Calculated properties

crystal	space group	case	theory	remark	result
monoclinic Gd5Te7	#12	-	DFT-r2SCAN	the magnetic order is undecided	maximum on-site magnetic moment 7.06 Bohr magnetons; saturation magnetic polarisation Js 0.21 T; absolute value of the spin polarization at EF 4 %; FM stabilisation energy against the most favourable competing order -8 meV per magnetic atom
tetragonal HgCd3Te4	#121	(001) surface plane	DFT-r2SCAN	-	surface energy 0.34 J m-2
tetragonal Zn2SnSiAs4	#82	Ga-for-Zn substitution	a hydrogen-like model (on r2SCAN's band mass)	a hydrogen-like estimate	donor depth below Ec 0.01 eV; depth of the deepest CTL from the closest band edge 0.01 eV
orthorhombic CaZnO2	#62	-	DFT-HSE06	-	theoretical bandgap energy 3.75 eV